Calculated properties

compound & symmetry & method & calculated VBM–CBM gap [eV] \\
\hline
Ba2Pd6Si & P-3m1, no. 164 & DFT (r2SCAN) & 0.00 \\